First-principles data

SnSi3C2Ge2 (P3m1), In substituting for Sn (InSn), site fraction 1/4 by LDA -> electronic DOS in a window of about ±0.4 eV centered on the Fermi energy 0.114 states/eV per atom
IrPt3Si4 (Pm), Ga substituting for Si (site 1 of 4), 12.5% Ga by r²SCAN -> electronic DOS in a window of about ±0.4 eV centered on the Fermi energy 0.191 states/eV per atom
Nb3Co8 intermetallic (C2/m) by r²SCAN -> electronic DOS in a window of about ±0.4 eV centered on the Fermi energy 0.883 states/eV per atom, DOS spin polarization near EF -51.79 %, largest on-site spin moment 1.471 Bohr magnetons
ordered W0.5Mo0.5N (P3m1) by r2SCAN+D3(BJ)-ATM -> electronic DOS in a window of about ±0.4 eV centered on the Fermi energy 0.357 states/eV per atom
niobium tungsten molybdenum sulfide NbW2MoS8 (P3m1), neutral Mo antisite on the W site (MoW) (site 1 of 2), supercell size: 36 atoms by LDA (remark: doubtful) -> electronic DOS in a window of about ±0.4 eV centered on the Fermi energy 0.188 states/eV per atom
TaOs2Al intermetallic (Fm-3m), Ga substituting for Al (GaAl), site fraction 1/8 by PBEsol -> electronic DOS in a window of about ±0.4 eV centered on the Fermi energy 0.069 states/eV per atom
L12 Pb3La (Pm-3m) by PBE+D3(BJ) -> electronic DOS in a window of about ±0.4 eV centered on the Fermi energy 0.578 states/eV per atom, G_VRH 25.57 GPa, Hill Young's modulus EH 66.21 GPa, elastic stiffness coefficient c11 76.91 GPa, elastic stiffness coefficient c12 42.25 GPa, elastic stiffness coefficient c44 33.18 GPa
vanadium tungsten germanide VW2Ge6 (C2/m) by r²SCAN -> electronic DOS in a window of about ±0.4 eV centered on the Fermi energy 0.315 states/eV per atom
Hf2ZrTi3N6 (P2/m) by PBE -> electronic DOS in a window of about ±0.4 eV centered on the Fermi energy 0.432 states/eV per atom
InNb2C MAX phase by optB88-vdW -> electronic DOS in a window of about ±0.4 eV centered on the Fermi energy 0.456 states/eV per atom
BaAl4 (I4/mmm) by vdW-DF-cx -> electronic DOS in a window of about ±0.4 eV centered on the Fermi energy 0.282 states/eV per atom
Hf2ZrC2N (C2) by revPBE -> electronic DOS in a window of about ±0.4 eV centered on the Fermi energy 0.197 states/eV per atom